Calculated properties

## NdP₅ (P2₁/m)
HSE results
remark: doubtful: the result may owe much to the strain of another method's geometry
density of states N(E) averaged over approximately E_F ± 0.4 eV: 0.075 states/eV per atom

## HfNi₉Si₂ (P4/mmm), neutral Hf antisite on the Si site, 48-site supercell
GGA-PBEsol results
density of states N(E) averaged over approximately E_F ± 0.4 eV: 0.509 states/eV per atom